Simulation summary

cubic Al2 Ni1 Ru1 [Fm-3m, no. 225]; PET-OMAD-S (machine-learned potential); transverse speed of sound in a polycrystal: 3.551 km/s; elastic Debye temperature: 509.4 K
PtS [P42/mmc], +0.5% uniaxial strain along [001]; DFT-PBEsol; transverse speed of sound in a polycrystal: 1.821 km/s; elastic Debye temperature: 232.9 K